DFT results

- CH3C(CH2)CH3* + O* -> CH3C(CH2)CH2* + OH* on Mo (321): harmonic transition-state theory on RPBE//rev-vdW-DF2 log10 of the forward rate constant in site⁻¹ s⁻¹ at 200 °C and unit coverages -1.2, log10 of the forward rate constant in site⁻¹ s⁻¹ at 300 °C and unit coverages 1.2, log10 of the forward rate constant in site⁻¹ s⁻¹ at 400 °C and unit coverages 2.8, log10 of the reverse rate constant in s⁻¹ at 300 °C, per site at unit coverages 0.2
- CH3C(C)CHC(CH)CH3* + O* -> CH3C(C)CHC(C)CH3* + OH* on Ru (0001): harmonic transition-state theory on r2SCAN+rVV10//rev-vdW-DF2 (remark: the same calculation in rev-vdW-DF2 missed its lab check on barriers) log10 of the forward rate constant in site⁻¹ s⁻¹ at 200 °C and unit coverages -1.8, log10 of the forward rate constant in site⁻¹ s⁻¹ at 300 °C and unit coverages 0.9, log10 of the forward rate constant in site⁻¹ s⁻¹ at 400 °C and unit coverages 2.8, log10 of the reverse rate constant in s⁻¹ at 300 °C, per site at unit coverages 3.5